DFT results

1. CF4 on Mo(110): optB88-vdW//rev-vdW-DF2 (remark: the same calculation in rev-vdW-DF2 missed its lab check on binding energies) harmonic free energy of adsorption at 10 Pa (200 °C) 0.85 eV, harmonic free energy of adsorption at 10 Pa (300 °C) 1.05 eV, harmonic free energy of adsorption at 10 Pa (400 °C) 1.25 eV